Simulation summary

Calculations on Hf on C's site in 3C-SiC [F-43m] (charge +2, Hf relaxed off the site, like an interstitial beside a vacancy, no free-carrier scattering, 1e20 defects/cm³) with PBEsol (partly with r²SCAN force constants) + T-matrix and Boltzmann transport (remark: the same calculation in r2SCAN missed its lab check on dopants that give free carriers; the defect's scattering is probably a little low; may not be converged in the phonon mesh; from a small supercell, whose images affect the defect strongly) yield a phononic thermal conductivity k_ph at 200 K of 132 W m-1 K-1, a phononic thermal conductivity k_ph at 400 K of 91.6 W m-1 K-1 and a phononic thermal conductivity k_ph at 600 K of 72.5 W m-1 K-1.